Crystal & Case & Functional & Remark & Result \\
\hline
OH-covered amorphous SiO2 (4.1 nm⁻²) & etch step (*O)2SiF2 + HF(g) → (*O)SiF3 + *OH (HF breaking the Si-O back bond, with a neighbouring group of the surface as the proton's relay), initial bond lengths at one Si site: Si–F 1.58 and 1.58 Å, Si–O 1.59 and 1.61 Å, cell area 1.45 nm² & r2SCAN+rVV10 & one patch of a glass that a learned potential made; one site of one small amorphous model; the surface is metastable, as it has a lower form & ΔZPE of activation from the adsorbed state -0.11 eV; ZPE(TS) − ZPE(separated reactants) -0.01 eV; zero-point energy correction to the pre-reaction adsorption energy 0.1 eV \\
Si(001)-(2×1) with SB steps having rebonded edges and H passivation away from the reaction site & reaction CH3* + H* → CH4(g) (recombinative desorption) at two neighbouring rebonded atoms at a step's foot (Si-CH3 and Si-H), in-plane supercell area 4.73 nm² & r2SCAN+rVV10 & - & zero-point correction to the activation barrier -0.12 eV \\
Ge(100)-p(2×2) with tilted dimers and no adsorbates & reaction MoO2Cl2 → MoO2Cl* + Cl* (dissociative adsorption), in-plane supercell area 1.28 nm² & r2SCAN+rVV10 & - & zero-point vibrational energy (ZPVE) correction to the barrier height, measured from the adsorbed state -0.02 eV; zero-point correction to E_TS, with the separated reactants as the zero of energy 0.00 eV; ΔZPE_ads before reaction 0.03 eV; ZPE contribution to the overall reaction energy, from the separated reactants to the product 0.01 eV \\
clean Ge(001)-2×1, with its top layer of Si & reaction Si2H6(g) → SiH3* + SiH3* (dissociative adsorption; the two halves go to the two atoms of one dimer) at whichever two nearby dimer atoms give the lowest path (bare Si and bare Si), 2.56 nm² cell & r2SCAN+rVV10 & - & zero-point vibrational energy (ZPVE) correction to the barrier height, measured from the adsorbed state -0.04 eV; zero-point correction to E_TS, with the separated reactants as the zero of energy -0.02 eV; ΔZPE_ads before reaction 0.02 eV; ZPE contribution to the overall reaction energy, from the separated reactants to the product 0.05 eV \\
amorphous HfO2 at zero adsorbate coverage & etch step *Hf + *OH + HF(g) → *Hf-F + H2O(g) (HF turning OH into H2O; once the site has reacted with 1 HF), 1.19 nm² slab cell & r2SCAN+rVV10 & one patch of a glass that a learned potential made & ΔZPE of activation from the adsorbed state -0.04 eV; ZPE(TS) − ZPE(separated reactants) 0.02 eV; zero-point energy correction to the pre-reaction adsorption energy 0.06 eV; zero-point energy correction to the reaction energy, from separated reactants to separated products 0.00 eV \\
NH2/NH-terminated β-Si3N4(0001) (6.0 NH2 nm⁻², 6.0 NH nm⁻²) & reaction N-H* + SiCl4 → N-SiCl3* + HCl (first ligand exchange), in-plane supercell area 1.50 nm² & r2SCAN+rVV10 & - & zero-point vibrational energy (ZPVE) correction to the barrier height, measured from the adsorbed state -0.02 eV; zero-point correction to E_TS, with the separated reactants as the zero of energy 0.03 eV; ΔZPE_ads before reaction 0.05 eV; zero-point energy correction to the reaction energy from the separated reactants to the separated products -0.13 eV \\
clean Si(001)-2×1, with one Sn atom in the nearest like top site that isn't bonded to the site & reaction SiH4(g) → SiH3* + H* (dissociative adsorption) at the two atoms of one dimer (bare Si and bare Si), 2.36 nm² cell & r2SCAN+rVV10 & - & zero-point vibrational energy (ZPVE) correction to the barrier height, measured from the adsorbed state -0.02 eV; zero-point correction to E_TS, with the separated reactants as the zero of energy 0.02 eV; ΔZPE_ads before reaction 0.04 eV; ZPE contribution to the overall reaction energy, from the separated reactants to the product 0.06 eV \\
0.5 ML O/Mo(110) in the (2×1) phase with O in threefold hollows & reaction WF6 → WF5* + F* (dissociative adsorption), in-plane supercell area 1.12 nm² & r2SCAN+rVV10 & a structure isn't fully relaxed & zero-point vibrational energy (ZPVE) correction to the barrier height, measured from the adsorbed state -0.01 eV; zero-point correction to E_TS, with the separated reactants as the zero of energy 0.01 eV \\
α-Al2O3 (0001), clean surface & etch step NF3(g) → F (on 1 Al) + NF2 (on 1 O) (NF3 breaking its N-F bond), 1.37 nm² slab cell & r2SCAN+rVV10 & - & ΔZPE of activation from the adsorbed state -0.04 eV; ZPE(TS) − ZPE(separated reactants) 0.01 eV; zero-point energy correction to the pre-reaction adsorption energy 0.05 eV; ZPE(product) − ZPE(separated reactants) 0.04 eV \\